hydroxylated α-cristobalite SiO2(101) (single silanols, 4.9 OH/nm²), band of the bend of SiH bonded to two N and O (mixed with the torsion of OH bonded to Si; the lower in wavenumber of 2 such; one mode per cell) at the reacting site after the step Hf-O-H* + SiH(NMe2)3 → Hf-O-SiH(NMe2)2* + HNMe2 (earlier: HfCl4 binds at O-H and loses Cl as HCl, then H2O replaces the grafted group's Cl with OH, releasing HCl (three times)), 1.6 nm² cell by rev-vdW-DF2 (remark: not checked against measurements; the product may have lower forms) -> surface-normal component of the infrared intensity per cell 7.6 km/mol
Si(100)-(2×1), with one NH2 and one H on each dimer, and every NH2 on the same side of the row, band of the symmetric C-H stretch of CH3 bonded to N (3 modes per cell) at the reacting site after the step N-H* + Hf(NEtMe)4 → N-Hf(NEtMe)3* + HNEtMe, 1.2 nm² cell by DFT-PBEsol (remark: not checked against measurements; the product may have lower forms) -> surface-normal component of the infrared intensity per cell 90 km/mol